Calculated properties

| compound | space group | case | functional | remark | average Fermi velocity [10⁵ m/s] |
|---|---|---|---|---|---|
| CuNi | P-6m2, No. 187 | at 7.5 GPa | GGA-PBE | - | 3.467 |
| HgCu$_{2}$ | P-3m1, No. 164 | - | GGA-PBE | doubtful | 9.842 |
| ordered Ta$_{0.5}$Nb$_{0.5}$P | P3m1, No. 156 | - | rSCAN | - | 2.217 |
| Ti$_{2}$Ag | I4/mmm, No. 139 | on the lattice of Zr2Ag | DFT-LDA | - | 3.146 |